Computed values

hafnium ditelluride (HfTe2) (#186) by PET-OMat-S (machine-learned potential) (remark: doubtful: it includes the strain energy of another functional's geometry) -> formation energy -0.80 eV per atom
In4Se3S (C2/m), sheet, 1 layer by r2SCAN+D3(BJ) (remark: doubtful) -> electron affinity 4.27 eV
rock-salt niobium carbide, (0 0 1) surface, 4.4 Å thin film by DFT (PBE) -> density of states within about 0.2 eV of the Fermi level 0.357 states/eV per atom
Mo2CoS4 (C2/m), (100) surface, 16.9 Å film by RPBE -> work function 3.22 eV
ferric chloride (FeCl3), 2D slab by DFT (PBE) (remark: not the ground state) -> ionization energy 7.21 eV
titanium nitride (TiN) (#194), (10-10) surface, 7.6 Å thin film by DFT (PBE) (remark: doubtful: it includes the strain energy of another functional's geometry) -> surface energy 2.16 J/m²
hcp iron (#194), (0001) surface, 7.7 Å thin film by DFT-LDA (remark: doubtful) -> work function 5.12 eV; vs experimental value: Fe (Im-3m): work function = 4.67 eV
indium gallium aluminum phosphide In2Ga2AlP5 (#160), (11-20) surface, 8.0 Å thin film by DFT (PBE) -> ionization energy 5.40 eV
cesium rubidium oxide CsRb5O6 (#44) by PBE+D3(BJ) -> computed band gap 1.82 eV
InGaAl2P3As (#25) by GLLB-SC -> computed band gap 2.39 eV
In2SeS (#12) by DFT-LDA -> computed band gap 0.40 eV
HfSn3O8 (P2/m), neutral O vacancy (site 4 of 4), 24-atom cell by DFT (PBE) -> computed widest gap near the Fermi level 0.880 eV, computed gap between filled and empty levels 0.880 eV